Computed values

ordered Ge1.5Si1.5N4 (Pm), -0.5% biaxial strain parallel to (100) / SevenNet-l3i5 (machine-learned potential) / volume: 11.5 Å³ per atom
Li2TiWO6 (R3), -2.4% uniaxial strain along [0001] / MACE-MPA-0 (machine-learned potential) / volume: 10.4 Å³ per atom